Calculated properties

Crystal, System, Functional, Remark, Result
a-SiO2 with an OH site density of 4.1 sites/nm², "reaction O-[C6H12BO2]* + MoO2Cl2 → O-MoOCl2(O[C6H12BO2])* at a full inhibitor layer of pinacolborane (bound by HBpin + H* → BC6H12O2* + H2; 2.8 per nm²), 1.45 nm² cell", r²SCAN+rVV10, not checked against measurements; an unconfirmed saddle; one patch of a glass that a learned potential made; the reference layer relaxed to a lower form; the slab has a lower form, apparent barrier (transition state vs. separated reactants) 0.53 eV; activation barrier from the adsorbed state 0.99 eV
bare molybdenum(110), "reaction MoO2Cl2 → MoO2Cl* + Cl* at a full inhibitor layer of butylphosphonic acid (bound by BuPO3H2 → PC4H10O3* + ½ H2; 5.9 per nm²), 1.54 nm² cell", r²SCAN+rVV10, "not checked against measurements; from a constrained structure, not a true saddle; its electronic state is in doubt; the inhibitors move aside, over an unknown barrier", apparent barrier (transition state vs. separated reactants) 4.71 eV
"NH2/NH-terminated amorphous Si3N4 (4.3 NH2/nm², 4.3 NH/nm²)", "reaction [C2H3O2]* + Ru(PhEt)(Et-chd) → [C2H3O2]Ru(PhEt)* + Et-chd (Ru(PhEt)(Et-chd) = (1-ethyl-1,4-cyclohexadiene)(ethylbenzene)ruthenium) at a full inhibitor layer of acetic acid (bound by AcOH + NH2* → C2H3O2* + NH3; 4.3 per nm²), 1.16 nm² cell", HSE06-D3(BJ)//r²SCAN+rVV10, "not checked against measurements; from a constrained structure, not a true saddle; its edge-sharing tetrahedra may be unusually reactive; one patch of a glass that a learned potential made; the products lie above the transition state; the slab has a lower form", apparent barrier (transition state vs. separated reactants) 1.66 eV
bare Cu(111), "reaction HfCp(NMe2)3 → C11H22HfN3* + H* (by C-H scission; HfCp(NMe2)3 = (cyclopentadienyl)tris(dimethylamido)hafnium) at a full inhibitor layer of diethyl sulfide (bound by Et2S → C4H9S* + ½ H2; 2.7 per nm²), less one molecule per cell,, 1.48 nm² cell", optB88-vdW//r²SCAN+rVV10, not checked against measurements; an unconfirmed saddle, "apparent barrier (transition state vs. separated reactants) -0.23 eV; activation barrier from the adsorbed state 0.95 eV; ETS(inhibited) − ETS(uninhibited), each at its best site 0.31 eV"
organosilicate glass (SiCOH) with two methyl groups to three Si (modelled as Si27C18O45H54), "reaction Si-CH3 + NH3 → Si-NH2 + CH4 of one molecule with one Si-CH3 bond, at one 1.84 Å bond picked as typical, with the attacked Si bonded to 3 O and 1 C, and the leaving C to 3 H and 1 Si at angles of 109°, 111° and 113° to the bond", r²SCAN on r²SCAN+rVV10 geometries, "barely checked against measurements; the glass is a bond-switching model; probably about 0.2 eV too low, to judge by coupled cluster on molecules", ΔE‡ (relative to the separated gas molecule and glass) 2.45 eV; activation energy relative to the molecule's lowest-energy state next to the bond 2.56 eV
"a-SiBCN (8 at.% H, Si28B24N54C8H10 supercell)", "reaction B-N + H2 → B-H + H-N of one molecule with one B-N bond, at one 1.46 Å bond picked as typical, with the attacked B bonded to 2 N and 1 C, and the leaving N to 2 B and 1 Si at angles of 113° and 137° to the bond", r²SCAN on r²SCAN+rVV10 geometries, "barely checked against measurements; the glass is a bond-switching model; other bonds change too; this glass's gap and easiest reactions may be those of defects; probably about 0.2 eV too low, to judge by coupled cluster on molecules", ΔE‡ (relative to the separated gas molecule and glass) 1.91 eV; activation energy relative to the molecule's lowest-energy state next to the bond 1.97 eV
amorphous HfO2 with 6.7 OH per nm², "reaction Hf(NEtMe)4 → HfC12H32N4(H)* (in which the surface's O-H bond parts, with what it took from the surface in brackets; Hf(NEtMe)4 = tetrakis(ethylmethylamido)hafnium) at a full inhibitor layer of butylphosphonic acid (bound by BuPO3H2 + OH* → PC4H10O3* + H2O; 3.3 per nm²), 1.19 nm² cell", r²SCAN+rVV10, not checked against measurements; an unconfirmed saddle; one patch of a glass that a learned potential made, "apparent barrier (transition state vs. separated reactants) 0.77 eV; activation barrier from the adsorbed state 1.57 eV; ETS(inhibited) − ETS(uninhibited), each at its best site 2.39 eV"
a-Al2O3 with an OH site density of 7.2 sites/nm², "reaction [CH3O3S]* + Mo(CO)6 → [CH3O3S]Mo(CO)5* + CO at a full inhibitor layer of methanesulfonic acid (bound by MeSO3H + OH* → CH3SO3* + H2O; 3.6 per nm²), less one molecule per cell,, 1.11 nm² cell", rev-vdW-DF2//r²SCAN+rVV10, not checked against measurements; one patch of a glass that a learned potential made; the slab has a lower form, "apparent barrier (transition state vs. separated reactants) 0.90 eV; activation barrier from the adsorbed state 1.41 eV; energy change of reaction from isolated reactants to adsorbed products 0.44 eV; ΔE, separated reactants → separated products 0.44 eV"
bare ruthenium(0001), "reaction [C2F3O2]* + HfCp(NMe2)3 → NMe2* + [C2F3O2]Hf(C5H5)(NMe2)2* (HfCp(NMe2)3 = (cyclopentadienyl)tris(dimethylamido)hafnium) at a full inhibitor layer of CF3COOH (bound by CF3COOH → C2O2F3* + ½ H2; 6.3 per nm²), 1.57 nm² cell", rev-vdW-DF2//r²SCAN+rVV10, "not checked against measurements; a surface atom is drawn up, over an unknown barrier; from a constrained structure, not a true saddle; its electronic state is in doubt", apparent barrier (transition state vs. separated reactants) 7.99 eV
bare tungsten(110), "reaction HfCp(NMe2)3 → C11H22HfN3* + H* (by C-H scission; HfCp(NMe2)3 = (cyclopentadienyl)tris(dimethylamido)hafnium) at a full inhibitor layer of pyrrole (bound by pyrrole → C4H4N* + ½ H2; 4.7 per nm²), 1.48 nm² cell", r²SCAN+rVV10, not checked against measurements, "apparent barrier (transition state vs. separated reactants) 0.88 eV; activation barrier from the adsorbed state 1.94 eV; ETS(inhibited) − ETS(uninhibited), each at its best site 4.09 eV"
hydroxylated m-ZrO2(-111) surface (4.5 bridging OH/nm²), "reaction [C4H8O]H* + HfCl4 → [C4H8O]HfCl3* + HCl at a full inhibitor layer of butanal (bound by butanal + H* → C4H9O*; 3.0 per nm²), less one molecule per cell,, 1.33 nm² cell", HSE06-D3(BJ)//r²SCAN+rVV10, not checked against measurements; an unconfirmed saddle, apparent barrier (transition state vs. separated reactants) -0.65 eV; activation barrier from the adsorbed state 2.69 eV
glassy Si4O5N2, "reaction Si-N + HF → Si-F + H-N of one molecule with one Si-N bond, at one 1.84 Å bond picked for a low product, with the attacked Si bonded to 3 O and 1 N, and the leaving N to 3 Si at angles of 110° and 142° to the bond", r²SCAN on r²SCAN+rVV10 geometries, "barely checked against measurements; a learned potential made the glass; probably about 0.2 eV too low, to judge by coupled cluster on molecules", ΔE‡ (relative to the separated gas molecule and glass) 0.35 eV; activation energy relative to the molecule's lowest-energy state next to the bond 0.32 eV